DFT results

Zn₂Ag₇Ca₃ (C2/m), neutral silver-on-calcium antisite (AgCa) (20-fold site), 36-atom cell
functional: PBEsol
electronic density of states near the Fermi level (within about 0.4 eV): 0.448 states/eV per atom